Computed values

Compound	Space group	System	Theory	Result
gadolinium iridium oxide (Gd<sub>2</sub>IrO<sub>6</sub>)	P2<sub>1</sub>2<sub>1</sub>2<sub>1</sub>	(010) face, outermost layer Gd, subsurface O	r2SCAN meta-GGA	occupied surface-state level above the bulk VBM 0.20 eV; onset of empty surface states below the bulk CB edge 0.26 eV; half the trace of the surface stress tensor (tensile positive) -0.1 N/m
OsLa6NaI12(10-11)	R-3	a half layer of Na termination above I	r2SCAN+rVV10	occupied surface-state level above the bulk VBM 0.30 eV; onset of empty surface states below the bulk CB edge 0.18 eV; half the trace of the surface stress tensor (tensile positive) -0.1 N/m
BaNi(SO4)2	C2/m	(11-1) surface, ending in half a plane of BaO2 over SO	r2SCAN+U	occupied surface-state level above the bulk VBM 0.41 eV; onset of empty surface states below the bulk CB edge 0.81 eV; half the trace of the surface stress tensor (tensile positive) 0.2 N/m
Mn<sub>2</sub>O<sub>4</sub>Si(100) slab	Pnma	outermost layer Mn, subsurface 2 O	r2SCAN+U	occupied surface-state level above the bulk VBM 0.26 eV; onset of empty surface states below the bulk CB edge 0.18 eV; half the trace of the surface stress tensor (tensile positive) -1.3 N/m
N<sub>10</sub>Si<sub>7</sub>Sr(010) slab	Pc	outermost layer N, subsurface Sr, 2 Si and 2 N	r2SCAN meta-GGA	occupied surface-state level above the bulk VBM 0.71 eV; onset of empty surface states below the bulk CB edge 1.31 eV; half the trace of the surface stress tensor (tensile positive) -0.1 N/m
C<sub>18</sub>H<sub>6</sub>Ca<sub>3</sub>O<sub>12</sub>(10-14) slab	R-3	outermost layer O (out of CaO), subsurface HCO (out of H<sub>2</sub>C<sub>4</sub>O), a half-occupied layer of C<sub>4</sub>O<sub>2</sub>, HC<sub>3</sub> (out of H<sub>2</sub>C<sub>4</sub>O), Ca (out of CaO) and 2 C	r2SCAN+rVV10	occupied surface-state level above the bulk VBM 1.40 eV; half the trace of the surface stress tensor (tensile positive) -0.1 N/m
BaZn2V2O8	P-3	(10-10) surface, ending in half a plane of Ba over O	r2SCAN meta-GGA	occupied surface-state level above the bulk VBM 0.33 eV; onset of empty surface states below the bulk CB edge 0.24 eV; half the trace of the surface stress tensor (tensile positive) 0.1 N/m
barium indium niobium oxide (Ba<sub>4</sub>InNbO<sub>8</sub>)	Cmmm	(010) face, outermost layer O, subsurface Ba<sub>2</sub>O	r2SCAN meta-GGA	occupied surface-state level above the bulk VBM 0.26 eV; half the trace of the surface stress tensor (tensile positive) 1.4 N/m